Simulation summary

When a surface Rh atom (bonded to 9 Rh, and to Al of the adsorbate; level with the adsorbate-free surface's top heavy atom; one of 3 alike) beside the adsorbed product of the step AlMe2* → AlMe* + Me* (earlier: AlMe3 monomer dissociates at its bond to Me) on bare Rh(111) (coverage 1.01 per nm²) is calculated with PBEsol ΔSCF on r2SCAN+rVV10 geometries (remark: its lab check passed, but had no case like this; the product may have lower forms), the EB(Rh 3d5/2) (EF = 0, calibrated to one experimental line) is 306.83 eV and the Rh 3d5/2 binding energy shift relative to the substrate peak is -0.39 eV.